First-principles data

| crystal | symmetry | system | method | remark | theoretical Eg [eV] |
|---|---|---|---|---|---|
| LiCuTa2O6 | R-3 | 2 + 2 superlattice | DFT (PBE) | - | 0.96 |
| ordered KCl0.5Br0.5 | R-3m, no. 166 | - | GW (G0W0 from PBE) | - | 7.53 |
| WSSe | - | 2D slab, bilayer, parallel stacking, S above a hollow site | PBE+D3(BJ) | - | 0.98 |
| Sb2SeTe2 | - | 2D slab, untwisted bilayer, Se over deeper-lying Te | DFT-LDA | - | 0.37 |
| Bi2SeTe2 | - | 2D slab | HSE06 hybrid DFT | - | 1.39 |
| TiSnS2TeSe | P3m1 | 2 + 2 superlattice | PBE+D3(BJ) | - | 0.00 |
| InGaAl4P2As4 | Pmm2, no. 25 | superlattice period 1 + 1 | DFT-LDA | - | 1.27 |
| ordered In0.5Ga0.5O | - | 2D slab, bilayer, 180° twist, O above a hollow site | optB88-vdW | doubtful: the smearing may have much effect on the result | 0.28 |
| ordered In0.5Ga0.5S0.5Se0.5 | - | 2D slab, bilayer, 180° twist, Se on top of S | PBE+D3(BJ) | - | 1.18 |
| Pb3CdS4 | R-3m, no. 166 | - | PBE0 | - | 1.63 |
| Ca2AsH | P4/mmm, no. 123 | - | HSE06 hybrid DFT | doubtful: the step to a band edge, which was taken from another method's bands, may not hold here | 0.20 |
| Mn6Zn2CN | P4/mmm | - | DFT (PBEsol) | - | 0.00 |